Al3Pd2 [P-3m1, trigonal], Pd–vacancy pair on the Al sublattice by r2SCAN + transition-state theory with r2SCAN vibrations (remark: this method missed its lab check on diffusion in compounds; its lowest form is 2 × Al vacancy plus Pd interstitial; a lower path may exist) -> log10 of the defect's own diffusion coefficient in cm²/s at 300 °C (in the basal plane) -12.2